First-principles data

Ru(0001), with a quarter layer of O in hcp hollows (2×2), surface Ru atom (bonded to H and 9 Ru, and to C of the adsorbate; 1.2 Å below the adsorbate-free surface's top heavy atom) beside reacted AlHMe2 (split into CH4Al (on O and Ru) and CH3 (on Ru)), coverage 0.99 per nm²; r2SCAN ΔSCF on r2SCAN+rVV10 geometries (remark: its lab check passed, but had no case like this; other products may be lower); core-level Ru 3d5/2 binding energy (from the Fermi level, calibrated to one measured line): 279.63 eV; core-level Ru 3d5/2 binding-energy shift (relative to the substrate's own line): -0.36 eV; initial-state part of the Ru 3d5/2 shift (relative to the substrate's own line): -0.32 eV; final-state (screening) part of the Ru 3d5/2 shift (relative to the substrate's own line): -0.04 eV